{"compound": "a-In-Ga-O (cation ratio In:Ga = 1:5)", "system": "Ga atom (with a share of the trapped electrons; neighbours O at 1.87, 1.91 and 1.91 Å; nearest metal In at 2.63 Å; 4.28 Å from the defect) at interstitial H (charge -1; as a hydroxyl; nearest metals Ga at 2.4 Å, In at 2.6 Å, Ga at 2.6 Å, Ga at 2.9 Å and In at 3.2 Å)", "method": "HSE06 on r²SCAN geometries", "remark": "such values missed their lab check; a learned potential made the glass; metals trap two of the electrons, and in HSE06 such forms are almost never as stable as charge +1; includes a lasting rearrangement of the glass", "⁷¹Ga C_Q [MHz]": -23.6, "ηQ": 0.60}
{"compound": "amorphous In-Ga oxide (In:Ga = 1:2)", "system": "Ga atom (bonded to 5 O; 2.08 Å from the defect) at an O vacancy (charge 0; the missing O was bonded to 2 In and 2 Ga; nearest metals In at 1.8 Å, Ga at 2.1 Å, Ga at 2.1 Å, In at 2.6 Å and Ga at 3.3 Å)", "method": "DFT (r2SCAN)", "remark": "such values missed their lab check; a learned potential made the glass", "⁷¹Ga C_Q [MHz]": 30.3, "ηQ": 0.38}
{"compound": "amorphous 1:4:1 indium-gallium-zinc oxide", "system": "Ga atom (with a share of the trapped electrons; neighbours O at 1.85, 1.87 and 1.92 Å; nearest metal In at 2.67 Å; 1.46 Å from the defect) at an O vacancy holding one H (charge -1; as H on metal; the missing O was bonded to 1 In, 1 Ga and 1 Zn; nearest metals Ga at 1.5 Å, In at 1.8 Å, Zn at 2.3 Å, In at 3.4 Å and Ga at 3.6 Å)", "method": "LAK on r²SCAN geometries", "remark": "such values missed their lab check; a learned potential made the glass; metals trap two of the electrons, and in HSE06 such forms are almost never as stable as charge +1", "⁷¹Ga C_Q [MHz]": 14.3, "ηQ": 0.49}
{"compound": "amorphous Ga-Zn oxide (Ga:Zn = 2:1)", "system": "Ga atom (bonded to 4 O; 3.26 Å from the defect) at interstitial H (charge +1; as a hydroxyl; nearest metals Ga at 2.5 Å, Zn at 2.6 Å, Ga at 3.2 Å, Zn at 3.3 Å and Ga at 3.3 Å)", "method": "DFT (r2SCAN)", "remark": "such values missed their lab check; a learned potential made the glass; includes a lasting rearrangement of the glass", "⁷¹Ga C_Q [MHz]": -15.7, "ηQ": 0.30}
{"compound": "a-Ga-Zn-O (cation ratio Ga:Zn = 1:1)", "system": "Ga atom (bonded to 4 O at 1.80 to 1.90 Å), quenched sample no. 8, free of defects", "method": "LAK on r²SCAN geometries", "remark": "such values missed their lab check; a learned potential made the glass", "⁷¹Ga C_Q [MHz]": 21.0}
{"compound": "a-Ga-Zn-O (cation ratio Ga:Zn = 5:1)", "system": "Ga atom (with a share of the trapped electrons; neighbours O at 1.92, 1.94 and 1.97 Å; nearest metal Ga at 2.48 Å; 1.56 Å from the defect) at an O vacancy with one H 2.9 Å away (charge -1; as H on metal; the missing O was bonded to 3 Ga; the metals nearest to the vacant site are Ga at 1.6 Å, Ga at 1.6 Å, Ga at 2.1 Å, Ga at 3.4 Å and Ga at 3.4 Å)", "method": "HSE06 on r²SCAN geometries", "remark": "such values missed their lab check; a learned potential made the glass; metals trap two of the electrons", "⁷¹Ga C_Q [MHz]": 29.8, "ηQ": 0.75}
{"compound": "a-Ga-Zn-O (cation ratio Ga:Zn = 1:2)", "system": "Ga atom (bonded to 6 O at 1.90 to 2.30 Å), quenched sample no. 5, free of defects", "method": "LAK on r²SCAN geometries", "remark": "such values missed their lab check; a learned potential made the glass", "⁷¹Ga C_Q [MHz]": -17.0}
{"compound": "am-Ga2O3", "system": "Ga atom (bonded to 5 O; 3.78 Å from the defect) at interstitial H (charge -1; as a hydroxyl; nearest metals Ga at 2.4 Å, Ga at 2.5 Å, Ga at 2.7 Å, Ga at 2.7 Å and Ga at 2.8 Å)", "method": "DFT (r2SCAN)", "remark": "such values missed their lab check; a learned potential made the glass; metals trap two of the electrons; the sign means little, as η is near 1", "⁷¹Ga C_Q [MHz]": -21.8, "ηQ": 0.99}
{"compound": "amorphous In-Ga oxide (In:Ga = 3:1)", "system": "Ga atom (bonded to 6 O; 2.41 Å from the defect) at interstitial H (charge -1; as a hydroxyl; nearest metals Ga at 2.4 Å, In at 2.6 Å, In at 2.7 Å, In at 2.8 Å and In at 2.9 Å)", "method": "LAK on r²SCAN geometries", "remark": "such values missed their lab check; a learned potential made the glass; metals trap two of the electrons, and in HSE06 such forms are almost never as stable as charge +1; includes a lasting rearrangement of the glass", "⁷¹Ga C_Q [MHz]": 20.3}
{"compound": "amorphous 2:3:1 indium-gallium-zinc oxide", "system": "Ga atom (bonded to 4 O; 3.56 Å from the defect) at an O vacancy holding one H (charge +1; as H on metal; the missing O was bonded to 3 In; nearest metals In at 2.0 Å, In at 2.1 Å, In at 2.4 Å, Ga at 3.1 Å and Zn at 3.3 Å)", "method": "DFT (r2SCAN)", "remark": "such values missed their lab check; a learned potential made the glass", "⁷¹Ga C_Q [MHz]": -17.3, "ηQ": 0.21}